Computed values

Task: estimate the DD-r²SCAN + one-dimensional multiphonon theory with HSE06 coupling result for a C–Sc defect pair (C(i)–Sc(Si)) in 4H-SiC (on the quasi-cubic site of Si, net spin 1 μB at charge 0 and 0 μB at charge -1, in a metastable form at charge -1) (remark: from an extrapolated curve; other routes probably dominate; such values missed their lab check badly, and real capture can be far faster).
Answer: σp (direct multiphonon, 300 K, q = -1) 1.6e-21 cm²

Task: estimate the ωB97X-D3(BJ) result for the transition structure for formation of TiBrF3 and BBr2F via gas-phase ligand exchange of TiF4 with BBr3 (singlet path).
Answer: d(B–F) of the forming bond 1.96 Å and forming-bond B-F Mayer BO 0.29